DFT results

Within r²SCAN+rVV10, a lone Pd atom on unsupported monolayer 1H-MoS$_2$ with one S vacancy on the upper face, under 6% in-plane biaxial tension (adsorbed state for incidence from below) (remark: this method missed its lab check) is found to have a height above the sheet's mid-plane of -2.18 Å.

Cs single atom on defective free-standing 1H-WS$_2$ monolayer with a four-atom vacancy (1 W + 3 neighbouring S) cut from the upper side (in its adsorbed configuration, reached from the upper face) was studied in r²SCAN+rVV10 (remark: this method missed its lab check), where its height above the sheet's mid-plane equals 3.50 Å.